DFT results

formula  space group  case  method  remark  ΔE_sub [eV]
rhombohedral Pd2Sn4Sb  R-3m, No. 166  cobalt incorporated on the palladium sublattice (CoPd), 1/8 substitution  DFT (r2SCAN)  doubtful  1.29
tetragonal Sr2AgSn5  I4mm, No. 107  gallium incorporated on the tin sublattice (GaSn) (8-fold site), 1/20 substitution  hybrid DFT (HSE06)  -  0.08
monoclinic Ta2Nb4As3P3  Cm, No. 8  molybdenum incorporated on the niobium sublattice (MoNb) (site 1 of 4), 1/12 substitution  PET-OMat-S (machine-learned potential)  -  0.89
trigonal TaPtSe2Te2  P-3m1, No. 164  phosphorus incorporated on the selenium sublattice (PSe), 1/8 substitution  BEEF-vdW  -  0.49
Sc2C  P-3m1  Fe substituting for Sc, 1 in 18  TM  -  1.70
chalcopyrite CuGaTe2  -  zinc incorporated on the gallium sublattice (ZnGa), 1/8 substitution  PET-MAD-S 1.6+D3(BJ) (machine-learned potential)  -  -0.07
MgCd2Hg4Te7  Cm  Sb substituting for Te (next to 3 Cd and 1 Hg), 1 in 21  BLYP  doubtful: it includes the strain energy of another functional's geometry  1.24
Ta3Ir  Pm-3n  Hf substituting for Ta, 1 in 24  DFT (LDA)  doubtful: it includes the strain energy of another functional's geometry  -0.06